Simulation summary

HSE06+D3 gives PdTe2O5 in P-421m a calculated electronic band gap of 3.13 eV.

r2SCAN meta-GGA predicts that FeMg2W in P4/nmm, No. 129 has a calculated electronic band gap of 0.00 eV.